First-principles data

1. gaseous COF2, name: carbonyl fluoride: ωB97M-V//ωB97X-D3(BJ) vertical ionization potential 13.48 eV, adiabatic ionisation energy 12.81 eV